Compound & Space group & Case & Theory & Remark & Surface formation energy [J m-2] \\
\hline
MoNbO$_{4}$(100) surface & No. 119 & 6.0 Å thick layer & DFT-HSE06 & doubtful: it includes the strain energy of another functional's geometry & 1.21 \\
SrCa5O6 & C2/m & (010) surface, 15.4 Å film & MACE-MPA-0 (machine-learned potential) & - & 1.50 \\
In$_{3}$La$_{2}$Te$_{6}$Y(010) surface & No. 12 & 20.0 Å thick layer & DFT (LDA) & doubtful: it includes the strain energy of another functional's geometry & 0.60 \\
LaSeTeTl(11-20) surface & No. 160 & 6.7 Å thick layer & DFT-HSE06 & - & 0.55 \\
CuH$_{2}$Ti$_{2}$(100) surface & No. 139 & 7.8 Å thick layer & r²SCAN+rVV10 & - & 2.16 \\
InGaBSb3 & Imm2 & (100) surface, 4.1 Å film & DFT-r2SCAN & - & 0.42 \\
O$_{3}$TiTl$_{2}$(100) surface & No. 62 & 12.6 Å thick layer & DFT-r2SCAN & - & 0.30 \\
FeNi5 & P4/mmm & (110) surface, 10.4 Å film & EAM (force field) & - & 1.82 \\